Relaxed structures from a DFT study of interstitial H in amorphous Ga2O3

They can include metastable forms and reference structures, such as a clean host or a free molecule. Learned potentials proposed many of the starting structures, and made any amorphous part.

A periodic cell (Ga72HO108, charge +1), relaxed in r2SCAN:
181
Lattice="12.8654 0 0 0 12.8654 0 0 0 12.8654" pbc="T T T"
O 7.636 4.744 0.005
O 12.736 12.033 0.045
Ga 10.754 6.207 0.188
O 4.986 11.189 0.175
O 6.501 7.135 0.278
Ga 5.888 4.268 0.374
O 12.105 9.312 0.438
Ga 6.82 11.212 0.422
O 3.41 0.964 0.529
O 1.807 6.272 0.618
Ga 7.021 1.353 0.73
Ga 1.95 2.052 1.035
Ga 7.984 6.427 0.977
Ga 2.256 8.007 0.998
Ga 11.261 11.194 0.951
O 2.599 3.843 1.112
O 9.726 10.057 1.121
Ga 5.344 8.146 1.239
Ga 4.338 12.453 1.358
O 8.371 2.37 1.451
O 12.81 4.132 1.509
Ga 11.435 1.442 1.745
O 10.491 12.733 1.758
O 5.849 0.578 1.963
O 0.411 1.42 2.016
O 11.002 6.223 1.983
O 3.735 7.797 2.043
Ga 1.486 5.213 2.119
O 7.604 11.495 2.133
O 5.491 4.074 2.185
O 6.116 9.48 2.214
Ga 12.28 8.943 2.267
O 1.151 8.374 2.526
Ga 8.386 9.86 2.493
O 8.374 5.55 2.551
O 8.397 8.033 2.63
O 10.684 2.848 2.687
O 12.164 10.781 2.67
Ga 3.816 3.719 2.948
Ga 11.622 4.616 2.881
O 3.823 11.523 2.853
O 2.703 2.218 3.025
O 5.889 6.719 3.048
Ga 6.784 4.919 3.323
O 3.04 5.392 3.261
Ga 9.909 6.82 3.428
Ga 8.976 2.477 3.454
Ga 9.813 12.346 3.462
Ga 6.75 12.74 3.462
O 0.341 5.452 3.624
O 11.22 8.305 3.643
Ga 1.083 1.751 3.714
Ga 4.144 6.909 3.688
O 8.46 0.667 3.759
Ga 5.303 9.907 3.809
O 9.374 10.615 3.945
O 7.396 3.263 3.954
Ga 2.009 8.897 4.088
Ga 7.317 7.415 4.184
Ga 2.766 11.925 4.239
O 11.336 0.13 4.333
O 10.576 5.199 4.289
Ga 12.752 11.605 4.252
O 1.236 0.07 4.352
O 3.851 8.874 4.37
O 1.53 10.557 4.585
O 6.09 11.377 4.603
O 5.752 0.92 4.787
O 4.513 3.63 4.768
O 12.803 2.547 4.888
Ga 10.519 9.515 4.862
O 9.062 7.52 4.999
O 6.45 8.817 4.969
Ga 6.084 2.637 5.103
O 6.952 5.73 5.055
O 9.897 2.642 5.302
Ga 0.6 6.182 5.322
O 1.703 7.649 5.386
Ga 11.325 1.51 5.579
O 4.128 6.52 5.553
O 11.877 10.642 5.607
Ga 10.495 4.359 5.898
Ga 3.64 4.793 5.931
O 3.589 12.122 5.881
O 1.742 4.737 5.973
Ga 5.444 12.42 6.057
Ga 0.682 3.334 6.438
O 12.067 6.462 6.473
O 6.772 3.258 6.649
Ga 7.512 4.964 6.601
O 10.227 9.018 6.633
Ga 3.232 7.761 6.654
O 9.289 5.355 6.84
H 11.115 8.685 6.847
Ga 6.398 8.838 6.77
Ga 9.307 7.242 6.883
O 11.826 3.662 7.026
O 8.835 11.845 7.108
O 1.494 1.878 7.174
Ga 2.539 11.37 7.208
O 11.568 0.705 7.274
O 2.904 9.538 7.311
Ga 12.423 10.57 7.384
O 7.589 7.651 7.499
O 5.975 10.445 7.529
O 6.267 0.108 7.562
O 4.136 4.546 7.677
O 0.835 11.884 7.682
O 4.975 8.057 7.779
O 0.133 8.89 7.824
Ga 10.074 12.725 8.005
O 2.348 6.94 8.124
Ga 5.765 3.579 8.222
Ga 12.153 7.046 8.246
Ga 7.411 11.553 8.227
O 4.633 2.054 8.294
Ga 2.886 2.417 8.315
O 6.761 5.201 8.269
Ga 0.308 0.857 8.534
O 10.331 7.551 8.549
O 3.662 11.7 8.628
Ga 4.372 9.851 8.718
O 10.969 10.861 8.684
Ga 6.135 6.837 8.778
Ga 11.573 3.794 8.918
Ga 1.653 8.515 8.979
O 2.097 3.891 9.087
Ga 9.839 9.24 9.109
O 9.822 3.829 9.224
O 12.347 5.444 9.211
Ga 3.124 5.521 9.164
Ga 5.964 0.9 9.255
O 8.177 9.963 9.257
O 6.907 2.533 9.374
O 9.6 0.829 9.472
O 12.679 2.448 9.527
O 2.072 1.14 9.557
Ga 8.737 2.528 9.701
O 4.756 6.117 9.879
O 7.272 12.484 9.883
O 0.267 7.707 9.993
O 2.999 9.235 9.954
Ga 3.174 12.623 10.12
O 12.493 12.827 10.158
O 5.281 10.218 10.348
O 6.715 7.64 10.38
Ga 6.918 9.463 10.536
Ga 11.453 11.324 10.47
Ga 1.426 2.891 10.601
O 4.693 0.666 10.671
Ga 0.412 5.936 10.77
O 2.273 5.927 10.853
O 10.4 9.127 10.948
O 0.01 10.184 10.853
Ga 8.701 0.104 11.105
O 3.183 3.249 11.418
O 8.686 2.09 11.526
O 0.412 4.224 11.545
Ga 5.333 6.891 11.525
Ga 12.168 8.556 11.481
O 2.669 11.562 11.496
O 10.165 11.876 11.637
Ga 3.816 9.941 11.651
Ga 12.527 0.716 11.839
Ga 4.261 1.887 11.966
O 12.132 6.779 12.055
O 1.104 1.79 12.182
O 7.601 9.84 12.227
Ga 1.112 10.834 12.195
Ga 2.854 4.947 12.36
O 4.472 8.34 12.371
O 4.658 5.392 12.516
Ga 9.305 9.126 12.469
O 7.516 12.779 12.579
O 5.844 2.503 12.671
O 10.445 4.415 12.661
O 11.38 1.866 12.777
Ga 8.909 3.371 12.83
Ga 12.121 3.58 12.756
O 9.291 7.286 12.815
O 2.18 9.502 12.841

A periodic cell (Ga72HO108, charge +1), relaxed in HSE06:
181
Lattice="12.8654 0 0 0 12.8654 0 0 0 12.8654" pbc="T T T"
O 7.617 4.745 0.043
O 12.738 12.038 0.044
Ga 10.714 6.194 0.187
O 4.979 11.217 0.175
O 6.464 7.119 0.299
Ga 5.872 4.267 0.398
O 3.405 0.982 0.531
O 12.145 9.33 0.453
Ga 6.806 11.204 0.464
O 1.786 6.282 0.617
Ga 7.013 1.34 0.725
Ga 1.941 2.066 1.017
Ga 7.955 6.447 1.004
Ga 2.246 8.011 1
Ga 11.299 11.199 0.983
O 2.566 3.854 1.103
O 9.764 10.071 1.125
Ga 5.319 8.168 1.228
O 8.36 2.361 1.441
Ga 4.322 12.465 1.361
O 12.783 4.146 1.503
Ga 11.435 1.456 1.747
O 10.515 12.734 1.772
O 5.86 0.551 1.963
O 0.411 1.447 2.012
O 10.945 6.193 1.981
O 3.726 7.755 2.015
Ga 1.478 5.212 2.108
O 5.476 4.082 2.207
O 6.053 9.515 2.187
O 7.616 11.47 2.165
Ga 12.305 8.947 2.262
O 1.167 8.397 2.539
Ga 8.457 9.872 2.511
O 8.342 5.583 2.581
O 8.358 8.062 2.605
O 10.672 2.85 2.692
O 12.181 10.781 2.698
O 3.786 11.558 2.849
Ga 11.611 4.631 2.882
O 2.696 2.247 3.027
Ga 3.811 3.729 2.983
O 5.872 6.725 3.062
Ga 6.764 4.93 3.347
O 3.027 5.393 3.263
Ga 8.962 2.472 3.433
Ga 9.867 6.814 3.424
Ga 9.826 12.356 3.47
Ga 6.75 12.738 3.472
O 0.343 5.457 3.619
O 11.197 8.303 3.569
Ga 1.083 1.768 3.706
Ga 4.125 6.919 3.682
O 8.463 0.664 3.75
Ga 5.304 9.909 3.806
O 7.402 3.275 3.953
O 9.421 10.621 3.968
Ga 2.015 8.923 4.102
Ga 7.278 7.424 4.18
O 1.241 0.089 4.334
O 11.344 0.149 4.327
O 10.589 5.213 4.305
O 3.849 8.874 4.319
Ga 12.767 11.635 4.269
Ga 2.767 11.946 4.253
O 1.534 10.577 4.609
O 6.046 11.399 4.604
O 5.777 0.945 4.796
O 4.515 3.636 4.793
Ga 10.623 9.534 4.826
O 12.809 2.546 4.896
O 8.99 7.493 4.966
O 6.43 8.834 4.975
Ga 6.1 2.662 5.118
O 6.897 5.733 5.074
O 9.892 2.63 5.303
Ga 0.648 6.176 5.312
O 1.709 7.669 5.391
Ga 11.33 1.516 5.572
O 4.097 6.538 5.55
O 11.874 10.705 5.624
Ga 10.459 4.337 5.887
O 3.567 12.16 5.898
O 1.752 4.731 5.979
Ga 3.656 4.809 5.952
Ga 5.418 12.458 6.052
H 11.407 7.912 6.248
Ga 0.682 3.334 6.443
O 10.687 8.622 6.403
O 12.141 6.556 6.473
Ga 7.513 5.011 6.614
O 6.788 3.293 6.655
Ga 3.231 7.768 6.68
O 9.297 5.386 6.823
Ga 6.404 8.837 6.777
Ga 9.33 7.279 6.856
O 11.834 3.726 7.008
O 8.839 11.789 7.142
O 1.485 1.875 7.172
Ga 2.517 11.36 7.213
O 11.547 0.722 7.27
O 2.996 9.558 7.271
Ga 12.399 10.464 7.387
O 7.638 7.701 7.493
O 6.258 0.094 7.561
O 5.99 10.425 7.569
O 4.163 4.584 7.688
O 0.8 11.833 7.678
O 5.004 8.037 7.788
O 0.229 8.862 7.896
Ga 10.063 12.729 7.992
Ga 5.772 3.602 8.219
O 2.377 6.943 8.157
O 4.633 2.073 8.266
Ga 2.878 2.381 8.321
O 6.77 5.23 8.28
Ga 12.144 7.126 8.275
Ga 7.398 11.547 8.251
Ga 0.294 0.85 8.521
O 10.312 7.598 8.57
O 3.643 11.703 8.628
Ga 4.388 9.874 8.708
O 10.962 10.801 8.684
Ga 6.122 6.843 8.806
Ga 11.581 3.834 8.902
O 2.124 3.873 9.081
Ga 1.68 8.473 9.062
Ga 5.957 0.92 9.237
O 9.834 3.822 9.217
Ga 3.134 5.506 9.178
O 12.335 5.498 9.202
Ga 9.82 9.231 9.205
O 8.175 9.977 9.325
O 9.565 0.831 9.442
O 6.903 2.548 9.363
O 2.057 1.124 9.548
O 12.688 2.47 9.479
Ga 8.735 2.534 9.689
O 4.753 6.113 9.906
O 7.251 12.508 9.881
O 3.024 9.253 9.952
O 0.284 7.72 10.075
Ga 3.169 12.62 10.119
O 12.464 12.852 10.151
O 6.703 7.645 10.399
O 5.281 10.233 10.355
Ga 11.449 11.337 10.451
O 4.672 0.698 10.648
Ga 1.409 2.899 10.589
Ga 6.901 9.463 10.573
Ga 0.385 5.938 10.789
O 2.249 5.896 10.854
O 12.851 10.197 10.871
O 10.393 9.109 11.009
Ga 8.68 0.104 11.097
O 3.159 3.245 11.429
O 8.672 2.092 11.513
O 0.357 4.211 11.515
Ga 5.326 6.886 11.544
Ga 12.165 8.562 11.524
O 2.662 11.562 11.494
Ga 3.822 9.956 11.65
O 10.144 11.884 11.589
Ga 12.519 0.717 11.841
Ga 4.253 1.896 11.964
O 12.096 6.775 12.075
O 1.094 1.791 12.168
Ga 1.11 10.832 12.194
O 7.585 9.83 12.268
Ga 2.846 4.947 12.364
O 4.479 8.356 12.359
O 4.646 5.377 12.519
Ga 9.285 9.126 12.503
O 7.519 12.762 12.596
O 5.83 2.502 12.691
O 10.416 4.407 12.653
O 11.381 1.867 12.782
Ga 8.88 3.371 12.821
Ga 12.093 3.588 12.756
O 9.262 7.287 12.839
O 2.178 9.5 12.834

A periodic cell (Ga72HO108, charge +1), relaxed in r2SCAN:
181
Lattice="12.8654 0 0 0 12.8654 0 0 0 12.8654" pbc="T T T"
O 2.197 9.528 0.021
O 9.258 7.381 0.112
O 12.739 12.055 0.087
O 6.482 7.09 0.223
O 4.966 11.192 0.175
Ga 5.805 4.185 0.31
Ga 10.738 6.264 0.275
Ga 6.798 11.202 0.4
O 3.353 0.926 0.525
O 12.107 9.289 0.534
O 1.786 6.294 0.605
Ga 6.998 1.329 0.744
Ga 7.925 6.172 0.689
Ga 1.917 2.051 1.017
Ga 2.244 8.023 1.026
O 2.564 3.846 1.089
O 9.733 10.135 1.105
Ga 11.338 11.192 1.057
Ga 5.366 8.138 1.205
O 8.351 2.353 1.436
Ga 4.322 12.448 1.371
O 12.773 4.174 1.456
Ga 11.429 1.463 1.741
H 8.687 7.944 1.757
O 10.538 12.734 1.854
O 5.806 0.605 1.989
O 0.397 1.465 2.028
O 3.763 7.76 2.002
O 5.48 4.081 2.143
Ga 1.488 5.209 2.088
O 11.078 6.328 2.051
O 7.563 11.573 2.123
O 6.156 9.476 2.165
O 8.317 5.626 2.396
Ga 12.29 8.936 2.377
Ga 8.475 10.064 2.527
O 1.169 8.361 2.59
O 10.684 2.858 2.699
O 8.564 8.212 2.688
O 12.229 10.784 2.743
Ga 11.626 4.604 2.863
O 3.82 11.482 2.852
O 2.71 2.225 3.011
Ga 3.821 3.718 2.957
O 5.921 6.74 3.054
Ga 6.811 4.911 3.247
O 3.048 5.397 3.244
Ga 6.751 12.786 3.478
Ga 9.038 2.511 3.584
O 0.36 5.393 3.608
Ga 10.08 6.869 3.558
Ga 9.879 12.422 3.589
Ga 1.1 1.746 3.722
Ga 4.153 6.92 3.67
O 8.482 0.702 3.809
O 11.25 8.374 3.824
Ga 5.322 9.911 3.758
O 7.401 3.259 3.906
O 9.434 10.679 4.001
O 10.535 5.166 4.247
Ga 2.016 8.899 4.153
Ga 2.779 11.907 4.245
O 1.254 0.051 4.321
Ga 7.286 7.344 4.256
O 3.868 8.867 4.324
Ga 12.754 11.591 4.356
O 11.386 0.156 4.464
O 6.1 11.377 4.574
O 1.547 10.55 4.701
O 5.769 0.92 4.813
O 4.542 3.63 4.755
O 12.862 2.572 4.909
O 6.474 8.819 4.943
O 6.974 5.653 5.034
O 9.034 7.486 4.978
Ga 6.111 2.642 5.095
Ga 10.428 9.536 5.105
O 9.96 2.736 5.348
Ga 0.674 6.115 5.286
O 1.705 7.619 5.421
O 4.147 6.527 5.542
Ga 11.375 1.599 5.661
O 11.867 10.6 5.696
Ga 3.698 4.791 5.935
O 3.605 12.117 5.878
Ga 10.658 4.519 5.956
O 1.801 4.708 5.976
Ga 5.462 12.38 6.068
O 12.038 6.261 6.357
Ga 0.759 3.304 6.484
O 6.812 3.241 6.641
Ga 7.573 4.939 6.607
Ga 3.253 7.733 6.692
O 9.328 5.405 6.842
Ga 6.399 8.855 6.753
O 9.796 9.15 6.766
Ga 9.277 7.307 6.903
O 11.881 3.596 7.055
O 8.856 11.906 7.092
O 1.526 1.807 7.171
Ga 2.538 11.33 7.177
O 11.617 0.717 7.308
O 2.921 9.512 7.291
Ga 12.459 10.443 7.431
O 7.511 7.582 7.458
O 5.979 10.475 7.467
O 6.281 0.12 7.556
O 4.19 4.561 7.674
O 0.841 11.796 7.708
O 4.976 8.068 7.778
O 0.164 8.748 7.859
Ga 10.123 12.728 8.001
O 2.369 6.897 8.144
Ga 12.093 7.041 8.09
Ga 5.796 3.567 8.216
Ga 7.435 11.571 8.203
O 4.651 2.053 8.306
Ga 2.894 2.329 8.336
O 6.805 5.171 8.275
O 10.342 7.523 8.543
Ga 0.298 0.801 8.566
O 3.672 11.677 8.593
Ga 9.827 9.319 8.724
Ga 4.377 9.84 8.704
O 11.012 10.88 8.659
Ga 6.15 6.814 8.75
Ga 11.626 3.818 8.941
O 2.111 3.836 9.05
O 12.402 5.507 9.13
Ga 1.678 8.429 9.057
Ga 3.137 5.463 9.153
O 8.181 9.977 9.202
Ga 5.979 0.895 9.253
O 9.88 3.853 9.291
O 9.601 0.833 9.443
O 6.935 2.524 9.365
O 12.691 2.427 9.528
O 2.058 1.083 9.569
Ga 8.771 2.53 9.668
O 4.762 6.101 9.856
O 7.271 12.476 9.874
O 3.028 9.227 9.954
Ga 3.178 12.569 10.091
O 0.366 7.75 10.167
O 12.43 12.792 10.17
O 5.302 10.219 10.326
O 6.714 7.637 10.353
Ga 6.945 9.459 10.491
Ga 11.389 11.245 10.498
O 4.682 0.631 10.647
Ga 1.399 2.887 10.596
O 2.261 5.856 10.83
Ga 0.387 5.968 10.76
O 10.432 9.197 10.911
O 0.006 10.207 10.915
Ga 8.682 0.106 11.086
O 3.148 3.21 11.419
O 8.7 2.054 11.485
O 0.311 4.228 11.467
Ga 5.309 6.893 11.483
Ga 12.157 8.566 11.519
O 2.676 11.547 11.49
Ga 3.83 9.947 11.647
O 10.121 11.892 11.633
Ga 12.466 0.707 11.83
Ga 4.205 1.819 11.946
O 12.04 6.765 12.042
O 1.039 1.803 12.181
O 7.597 9.845 12.203
Ga 1.122 10.853 12.223
Ga 2.836 4.938 12.349
O 4.49 8.347 12.349
Ga 9.344 9.251 12.396
O 4.632 5.375 12.483
O 7.479 12.775 12.565
O 5.785 2.429 12.656
Ga 12.059 3.612 12.723
O 7.558 4.596 12.669
O 11.327 1.888 12.777
Ga 8.922 3.281 12.812
O 10.372 4.461 12.76

A periodic cell (Ga72HO108, charge +1), relaxed in HSE06:
181
Lattice="12.8654 0 0 0 12.8654 0 0 0 12.8654" pbc="T T T"
O 2.208 9.536 0.033
O 9.241 7.392 0.143
O 12.757 12.056 0.092
O 6.452 7.091 0.236
O 4.969 11.208 0.154
Ga 5.798 4.182 0.337
Ga 10.706 6.254 0.272
Ga 6.793 11.192 0.402
O 3.353 0.933 0.519
O 1.767 6.297 0.601
O 12.155 9.281 0.573
Ga 6.996 1.319 0.733
Ga 7.901 6.205 0.726
Ga 1.911 2.055 0.994
Ga 2.22 8.026 1.031
O 2.546 3.846 1.08
O 9.79 10.159 1.094
Ga 11.405 11.186 1.097
Ga 5.322 8.159 1.179
O 8.342 2.344 1.43
O 12.76 4.169 1.439
Ga 4.316 12.447 1.358
Ga 11.441 1.473 1.725
H 8.673 7.988 1.756
O 10.595 12.73 1.884
O 5.819 0.576 1.975
O 0.405 1.484 2.022
O 11.051 6.301 2.046
O 3.743 7.714 1.976
Ga 1.486 5.201 2.074
O 6.075 9.495 2.133
O 7.565 11.54 2.122
O 5.478 4.079 2.167
O 8.307 5.689 2.444
Ga 12.296 8.912 2.404
Ga 8.568 10.101 2.518
O 1.172 8.354 2.617
O 10.685 2.845 2.699
O 8.523 8.269 2.674
O 12.248 10.759 2.783
O 3.796 11.507 2.836
Ga 11.63 4.599 2.852
O 2.71 2.238 3.013
Ga 3.82 3.717 2.982
O 5.906 6.73 3.065
O 3.04 5.386 3.241
Ga 6.802 4.922 3.269
Ga 10.027 6.818 3.535
Ga 6.762 12.77 3.462
Ga 9.045 2.503 3.586
O 0.364 5.383 3.593
Ga 9.915 12.445 3.606
Ga 1.107 1.745 3.715
Ga 4.139 6.917 3.658
O 8.495 0.695 3.792
O 11.203 8.348 3.8
Ga 5.323 9.901 3.751
O 7.426 3.279 3.914
O 9.481 10.705 4.005
O 10.544 5.138 4.243
Ga 2.022 8.902 4.173
Ga 2.785 11.922 4.24
O 1.255 0.048 4.301
Ga 7.254 7.345 4.255
O 3.866 8.854 4.283
Ga 12.779 11.576 4.387
O 11.406 0.123 4.519
O 6.073 11.385 4.563
O 1.574 10.558 4.715
O 5.803 0.935 4.791
O 4.541 3.627 4.771
O 0.01 2.556 4.92
O 8.997 7.423 4.948
O 6.459 8.821 4.949
Ga 6.124 2.657 5.088
O 6.927 5.653 5.053
Ga 10.467 9.539 5.081
O 9.975 2.708 5.35
Ga 0.685 6.108 5.266
O 1.691 7.625 5.437
O 4.111 6.532 5.535
Ga 11.398 1.588 5.672
O 11.917 10.54 5.717
Ga 10.643 4.489 5.945
Ga 3.698 4.797 5.943
O 3.604 12.154 5.87
O 1.8 4.702 5.973
Ga 5.455 12.419 6.037
O 12.045 6.266 6.324
Ga 0.76 3.303 6.489
O 6.811 3.244 6.639
Ga 7.56 4.945 6.61
Ga 3.246 7.73 6.711
O 9.717 9.153 6.681
O 9.321 5.389 6.825
Ga 6.392 8.839 6.757
Ga 9.255 7.291 6.862
O 11.888 3.621 7.059
O 8.87 11.889 7.14
O 1.522 1.809 7.178
Ga 2.563 11.328 7.168
O 11.621 0.721 7.322
O 2.979 9.525 7.25
O 6.269 0.102 7.542
O 7.51 7.572 7.455
O 5.995 10.444 7.499
Ga 12.502 10.421 7.462
O 4.194 4.57 7.676
O 0.863 11.781 7.698
O 4.983 8.045 7.781
O 0.181 8.721 7.931
Ga 12.08 7.038 8.032
Ga 10.123 12.753 8.019
Ga 5.79 3.57 8.207
O 2.381 6.898 8.17
Ga 7.42 11.568 8.212
O 4.648 2.056 8.285
Ga 2.889 2.307 8.343
O 6.799 5.169 8.275
O 10.345 7.573 8.466
Ga 0.295 0.804 8.578
Ga 9.793 9.363 8.59
O 11.027 10.853 8.644
O 3.684 11.678 8.588
Ga 4.4 9.846 8.691
Ga 6.145 6.806 8.759
Ga 11.639 3.849 8.948
O 2.128 3.82 9.052
O 12.4 5.561 9.13
Ga 1.692 8.393 9.123
Ga 5.979 0.906 9.233
Ga 3.142 5.449 9.163
O 8.192 9.98 9.213
O 6.932 2.534 9.349
O 9.899 3.868 9.313
O 9.575 0.869 9.429
O 12.699 2.441 9.508
O 2.052 1.067 9.565
Ga 8.766 2.561 9.67
O 4.761 6.093 9.867
O 3.047 9.252 9.932
O 7.262 12.495 9.862
Ga 3.186 12.565 10.082
O 12.4 12.789 10.156
O 0.461 7.776 10.316
O 5.322 10.203 10.321
O 6.715 7.624 10.357
Ga 6.96 9.44 10.495
Ga 11.366 11.208 10.501
O 4.675 0.655 10.625
Ga 1.388 2.898 10.596
O 2.251 5.808 10.832
Ga 0.376 5.98 10.784
O 0.007 10.225 10.936
O 10.47 9.22 10.97
Ga 8.669 0.123 11.073
O 3.131 3.199 11.433
O 0.256 4.222 11.43
O 8.674 2.074 11.481
Ga 5.31 6.883 11.487
O 2.69 11.543 11.479
Ga 12.172 8.578 11.573
Ga 3.844 9.951 11.63
O 10.112 11.929 11.593
Ga 12.451 0.693 11.817
Ga 4.206 1.821 11.942
O 11.994 6.76 12.041
O 1.018 1.802 12.167
O 7.609 9.842 12.208
Ga 1.142 10.856 12.22
O 4.483 8.346 12.322
Ga 2.842 4.933 12.354
Ga 9.354 9.258 12.408
O 4.634 5.359 12.482
O 7.482 12.766 12.564
O 5.777 2.431 12.671
Ga 12.038 3.612 12.711
O 7.55 4.612 12.733
O 11.326 1.882 12.769
Ga 8.9 3.287 12.817
O 10.351 4.451 12.766
